Q: What does r²SCAN give for an In atom (bonded to 6 O and 1 H; to 6 O without the defect; 2.13 Å from the defect) at interstitial H (charge -1; as H on metal; nearest metals In at 1.8 Å, In at 2.0 Å, In at 2.1 Å, Ga at 3.2 Å and In at 3.5 Å) in amorphous In-Ga-O with In:Ga = 2:1 (remark: such values missed their lab check, which had only other elements; a learned potential made the glass; usually not the lowest form at this charge)?
A: The ¹¹⁵In NMR quadrupolar coupling parameter C_Q is -222 MHz and the electric field gradient asymmetry parameter is 0.36.

Q: What does r²SCAN give for an In atom (bonded to 5 O; 3.16 Å from the defect) at an O vacancy holding two H (charge +2; as one H on metal and a hydroxyl; the missing O was bonded to 4 In; nearest metals In at 2.1 Å, In at 2.1 Å, In at 2.4 Å, In at 2.6 Å and In at 3.5 Å) in amorphous In₂O₃ (remark: such values missed their lab check, which had only other elements; a learned potential made the glass; the sign means little, as η is near 1)?
A: The ¹¹⁵In NMR quadrupolar coupling parameter C_Q is -188 MHz and the electric field gradient asymmetry parameter is 0.90.

Q: What does HSE06 on r2SCAN geometries give for an In atom (bonded to 6 O; 3.49 Å from the defect) at an O vacancy (charge 0; the missing O was bonded to 3 In and 1 Zn; nearest metals In at 2.0 Å, In at 2.2 Å, In at 2.5 Å, Zn at 3.3 Å and In at 3.5 Å) in amorphous In-Zn-O with In:Zn = 5:1 (remark: such values missed their lab check, which had only other elements; a learned potential made the glass; it may ionize in a larger cell)?
A: The ¹¹⁵In NMR quadrupolar coupling parameter C_Q is 299 MHz.

Q: What does LAK on r2SCAN geometries give for an In atom (bonded to 5 O; 3.12 Å from the defect) at interstitial H (charge +1; as a hydroxyl; nearest metals Zn at 2.4 Å, Ga at 2.5 Å, Zn at 2.5 Å, In at 2.9 Å and In at 3.1 Å) in non-crystalline In–Ga–Zn oxide with [In]:[Ga]:[Zn] = 3:2:1 (remark: such values missed their lab check, which had only other elements; a learned potential made the glass)?
A: The ¹¹⁵In NMR quadrupolar coupling parameter C_Q is 145 MHz.

Q: What does HSE06 on r2SCAN geometries give for an In atom (bonded to 5 O and 1 H; to 5 O without the defect; 2.22 Å from the defect) at interstitial H (charge -1; as H on metal; nearest metals In at 1.9 Å, In at 2.0 Å, In at 2.2 Å, In at 3.0 Å and Zn at 3.3 Å) in amorphous In-Zn oxide (In:Zn = 2:1) (remark: such values missed their lab check, which had only other elements; a learned potential made the glass; usually not the lowest form at this charge; includes a lasting rearrangement of the glass)?
A: The ¹¹⁵In NMR quadrupolar coupling parameter C_Q is 168 MHz.

Task: estimate the r²SCAN result for an In atom (bonded to 6 O; 3.35 Å from the defect) at interstitial H (charge -1; as H on metal; nearest metals Zn at 1.9 Å, In at 1.9 Å, In at 2.1 Å, In at 3.1 Å and In at 3.2 Å) in non-crystalline In–Ga–Zn oxide with [In]:[Ga]:[Zn] = 3:1:1 (remark: such values missed their lab check, which had only other elements; a learned potential made the glass; usually not the lowest form at this charge; includes a lasting rearrangement of the glass; the sign means little, as η is near 1).
Answer: ¹¹⁵In NMR quadrupolar coupling parameter C_Q 152 MHz and electric field gradient asymmetry parameter 0.95

Q: What does LAK on r2SCAN geometries give for an In atom (bonded to 6 O at 2.12 to 2.25 Å) in amorphous In-Ga-O with In:Ga = 1:2 (quenched, defect-free, sample ID 4) (remark: such values missed their lab check, which had only other elements; a learned potential made the glass)?
A: The ¹¹⁵In NMR quadrupolar coupling parameter C_Q is 107 MHz.

Q: What does LAK on r2SCAN geometries give for an In atom (bonded to 6 O; 3.14 Å from the defect) at an O vacancy (charge +2; the missing O was bonded to 1 In and 2 Ga; nearest metals Ga at 1.8 Å, Ga at 2.3 Å, In at 2.5 Å, In at 3.1 Å and In at 3.4 Å) in amorphous In-Ga-O with In:Ga = 1:1 (remark: such values missed their lab check, which had only other elements; a learned potential made the glass)?
A: The ¹¹⁵In NMR quadrupolar coupling parameter C_Q is -242 MHz.

Task: estimate the r2SCAN with semicore states result for an In atom (bonded to 6 O at 2.09 to 2.22 Å) in amorphous In-Ga-O with In:Ga = 3:1 (quenched, defect-free, sample ID 7) (remark: such values missed their lab check, which had only other elements; a learned potential made the glass).
Answer: ¹¹⁵In NMR quadrupolar coupling parameter C_Q 178 MHz